Computed values

- TiSnSe4 in P-3m1, neutral titanium vacancy (V_Ti), 24-atom cell: PBE+D3(BJ) density of states within about 0.4 eV of the Fermi level 0.316 states/eV per atom